DFT results

Calculations on tetragonal Pd5V4Nb in #123 with DFT-r2SCAN yield a density of 9.579 g/cm^3, a mean nearest-neighbour distance of 2.696 angstrom, a length of lattice vector a of 2.697 angstrom, a length of lattice vector c of 19.75 angstrom and an avg. NN distance at the Pd site (12 neighbors) of 2.730 angstrom.
Calculations on a sheet of ScAlCl6 (+1.5% biaxial strain in its plane) with DFT (LDA) (remark: doubtful) yield a hole effective mass (harmonic mean over directions) of 1.547 m_e.